formula	case	functional	E_vac − E_VBM [eV]
PdPtTe2S2	2D sheet	DFT (PBEsol)	5.00